Compound; Symmetry; Case; Theory; Remark; Result
Li2CrThN4; I-42m; no spin; r²SCAN; -; volume 11.3 Å³/atom
Ni5Si4; P2_1/m, monoclinic; (10-2) slab, spin-restricted; r²SCAN; -; surface energy 2.07 J/m2
MAX-phase Nb2GaC; -; -; r²SCAN; -; volume 14.4 Å³/atom
Ba2CdAs2; Pmmn, orthorhombic; -; r²SCAN; -; "density 5.42 g/cm³; cohesive energy 3.30 eV/atom"
AuGaO2; P6_3/mmc, hexagonal; (20-21) slab; r²SCAN; may be polar; surface energy 1.03 J/m2
Na6Ba2SrTe6; R-3, rhombohedral; -; GGA-PBEsol; -; net moment 0.00 μB/atom
Li4Zn3S5; I-4m2, tetragonal; (103) slab; r²SCAN; may be polar; surface energy 0.57 J/m2
P4O6; P21/m; (010) surface; r2SCAN+rVV10; -; surface energy 0.10 J/m2